Calculations on Eu2Cd2As3 (C2/m) with r2SCAN+U yield a Curie-Weiss temperature θ_CW of 8.6 K.

With r2SCAN + spin-orbit coupling, we obtain for Y2Cu2O2SeS (P4mm) a 900 K thermoelectric power (TEP) without doping of -567 μV/K.

Calculations on Mo on V's site in Zn4V2O9 (P21) (site 2a at 0.04 0.7 0.56, in the growth that favours it most) with r2SCAN with HSE06 band edges (remark: further charges may be stable) yield a defect formation energy of the +1 charge state for E_F at the valence band edge of -2.38 eV and a defect formation energy of the 0 charge state for E_F at the valence band edge of 0.68 eV.

Calculations on Cs2AgU3S8 (Cm) with r2SCAN+rVV10 yield a mean atoms-in-molecules (AIM) charge on Cs of 0.84 e, a mean atoms-in-molecules (AIM) charge on Ag of 0.49 e, a mean atoms-in-molecules (AIM) charge on U of 2.14 e and a mean atoms-in-molecules (AIM) charge on S of -1.07 e.

With r2SCAN + spin-orbit coupling, we obtain for Mg2CoGa (P63/mmc) a cobalt orbital moment m_orb for the [0.12 0.25 1] spin direction of 0.095 μ_B and a cobalt orbital moment m_orb for the [0.50 1 −0.04] spin direction of 0.073 μ_B.

Calculations on NbCoAu (Cmcm) with r2SCAN + spin-orbit coupling yield a niobium orbital moment m_orb for the [0 0.07 1] spin direction of -0.001 μ_B, a cobalt orbital moment m_orb for the [0 0.07 1] spin direction of 0.056 μ_B, a niobium orbital moment m_orb for the [0 −0.89 1] spin direction of -0.002 μ_B and a cobalt orbital moment m_orb for the [0 −0.89 1] spin direction of 0.055 μ_B.

Calculations on LaFe5Al7 (Imm2) with r2SCAN + spin-orbit coupling yield a MAE per unit volume of 0.20 MJ/m³, an E_MAE of 0.050 meV per magnetic atom, a μ₀H_a of 0.77 T, a hardness parameter κ of 0.76 and a theoretical maximum energy product of 90 kJ/m³.

With DD-RSH-CAM, we obtain for a W dopant on a Sb site in LaSbO4 (P21/c) a (+/0) level's depth below the conduction band minimum of 1.75 eV and a (0/-) level's depth below the conduction band minimum of 0.75 eV.

Calculations on CrCoP2 (P21/m) with r2SCAN + spin-orbit coupling yield a m_orb(Cr) for M ∥ b of 0.000 μ_B, a m_orb(Co) for M ∥ b of 0.020 μ_B, a Cr orbital magnetic moment (spin quantization axis along [203]) of -0.004 μ_B and a Co orbital magnetic moment (spin quantization axis along [203]) of 0.016 μ_B.

Calculations on the 197Au Mössbauer effect in Ba2Sr2PdAu2 (C2/m) with DFT (r2SCAN) yield a ΔE_Q(Au) of -0.92 mm/s, a principal EFG component V_zz at the Au site of -8.66 ×10²¹ V/m² and a η of the EFG at Au of 0.05.

With r2SCAN with HSE06 band edges, we obtain for a Cl dopant on an O site in tetragonal YNbO4 (I41/a) (in the growth that favours it most) an E_form (E_F at midgap) of 1.01 eV.

Calculations on the 193Ir Mössbauer effect in Hf4IrPd3 (Pm) with DFT (r2SCAN) yield a ΔE_Q(Ir) of 4.01 mm/s, a principal EFG component V_zz at the Ir site of 26.0 ×10²¹ V/m² and a η of the EFG at Ir of 0.12.

Calculations on VMoAl (P3m1) with DFT (r2SCAN) yield a distance to the convex hull of 45 meV/atom.

With r2SCAN + spin-orbit coupling, we obtain for VCr2Si (Ama2) a MAE per unit volume of 0.0045 MJ/m³ and an E_MAE of 0.0013 meV per magnetic atom.

Calculations on Ba2Cu2Si (R-3m) with r2SCAN+rVV10 yield a plasma energy ħω_p of 3.12 eV, a square root of the mean-square Fermi velocity of 6.36 ×10⁵ m/s, a ρ_0 × λ of 34.7 ×10⁻¹⁶ Ω m², a ħω_p,min of 1.80 eV, a maximum plasma frequency of 3.60 eV and a ρλ product along the best axis of 27.0 ×10⁻¹⁶ Ω m².

Calculations on VCr4Ir5 (P4/mmm) with r2SCAN + spin-orbit coupling yield an orbital moment μ_L of V for spins parallel to the c axis of -0.021 μ_B.

Calculations on Ti2AuGa3 (Imm2) with DFT (r2SCAN) yield a principal EFG component V_zz at the Au site of 6.68 ×10²¹ V/m² and a η of the EFG at Au of 0.23.

With DFT (r2SCAN), we obtain for Sr5Ni4Zn (C2/m) a cell volume per atom of 28.6 Å³ per atom.

With r2SCAN with HSE06 band edges, we obtain for C on O's site in Ba2Nb2O7 (Cmc21) (site 4a at 0 0.4 0.28, in the growth that favours it most) (remark: further charges may be stable) an E_form (E_F at midgap) of 2.60 eV.

Calculations on a silicon atom occupying an oxygen site in O0.5714In0.1429Ga0.1429Zn0.1429 glass (avg. over sites) with DFT (r2SCAN) (remark: the same calculation in HSE06 failed its lab check; a learned potential made the glass; only 1 of 6 sites gave a value) yield a (-/2-) level relative to the valence band maximum of 1.93 eV.

Calculations on VRuIr2 (P4/mmm) with DFT (r2SCAN) yield a Ru NQCC (absolute value) of 5.37 MHz, a Ru NQR frequency ν_NQR (highest line) of 1.61 MHz, a principal EFG component V_zz at the Ir site of -3.43 ×10²¹ V/m², a η of the EFG at Ir of 0.61, an Ir NQCC (absolute value) of 67.8 MHz and an Ir NQR frequency ν_NQR (highest line) of 35.9 MHz.

Calculations on the 189Os Mössbauer effect in HfOsGe (P-62m) with DFT (r2SCAN) yield an Os Mössbauer quadrupole coupling constant e²qQ of 9.35 mm/s, a principal EFG component V_zz at the Os site of 13.1 ×10²¹ V/m² and a η of the EFG at Os of 0.20.

With r2SCAN shifted to the HSE06 gap, we obtain for Ag2V2O7 (C2/m) an optical absorption coefficient for vertical transitions at a wavelength of 589 nm of 46 per μm and a η_max of an ideal 0.5 μm thick solar cell (direct transitions only) of 21.6 %.

With r2SCAN with HSE06 band edges, we obtain for O on N's site in In2AlN3 (Cmc21) (site 8b at 0.15 0.18 0.6, in equilibrium with the phases into which the crystal would decompose) (remark: further charges may be stable) a defect formation energy of the 0 charge state for E_F at the valence band edge of 0.64 eV.